First-principles data

Cr3AgS8 (C2/m) by r2SCAN (remark: doubtful: it includes the strain energy of another functional's geometry) => formation energy -0.33 eV per atom
Cu (Fm-3m) by HSE06 => density of states within about 0.2 eV of the Fermi level 0.223 states/eV per atom, mean Fermi velocity 14.84 10⁵ m/s
Ag2InAlS2TeSe (P1) by PBEsol => density 5.195 g/cm³, mean distance to the nearest neighbour 2.416 Å, lattice constant a 5.937 Å, lattice constant b 5.948 Å, lattice constant c 17.48 Å
triclinic MoSeTe (P1, no. 1) by PET-OMat-S (machine-learned potential) (remark: doubtful: it includes the strain energy of another functional's geometry) => formation energy -0.40 eV per atom
orthorhombic Cd4HgS3Se2 (Imm2, no. 44) by MS-PBEl (remark: doubtful: it includes the strain energy of another functional's geometry) => formation energy -0.48 eV per atom
rhombohedral H3Li3MoO3 (R3, no. 146) by PBEsol => bulk modulus 49 GPa
ScBi2Se4 (R-3m) by rVV10 => volume 27.5 Å³ per atom
tetragonal CsH4PdRb (I-4m2, no. 119) by mTASK (remark: doubtful) => electron effective mass 1.61 electron masses
tetragonal Bi2O3 (P-421c, no. 114), +1% uniaxial strain along [110] by HSEsol => calculated band gap 2.75 eV; vs measured: unstrained Bi2O3 (β, tetragonal, P-421c): band gap 2.58 eV
Ga4Se3S (P63mc), at 3 GPa by AK13 => calculated smallest direct gap 2.213 eV
hexagonal SeTe (P63/mmc, no. 194) by HSE06 (remark: doubtful: it includes the strain energy of another functional's geometry) => energy relative to the P1 structure 295.4 meV/atom
SrBiF5 (Immm) by TPSS (remark: doubtful: it includes the strain energy of another functional's geometry) => formation energy -3.02 eV per atom
TiPt2Al5 (P2/m) by HSE06 => volume 15.1 Å³ per atom
trigonal Se2Te4Ti2Zr (P3m1, no. 156), -1.6% biaxial strain in the (0001) plane by r2SCAN+rVV10 => lattice constant a 3.664 Å, lattice constant c 21.05 Å, density 5.802 g/cm³, mean distance to the nearest neighbour 2.752 Å, shortest distance from Ti to its first shell of neighbours 2.621 Å, longest distance from Ti to its first shell of neighbours 2.771 Å
gupeiite (Fe3Si), -2.4% uniaxial strain along [001] by HSE06 => magnetic moment 2.04 μB per atom; vs measured: unstrained Fe3Si (D0_3, Fm-3m): saturation moment per atom 1.15 μB (polycrystal, 300 K, MPMS magnetometry)
cubic Fe2Hf (Fd-3m, no. 227), spins parallel by PBEsol => magnetic moment 1.01 μB per atom; vs measured: Fe2Hf (MgCu2 type, Fd-3m): saturation moment per atom 0.973 μB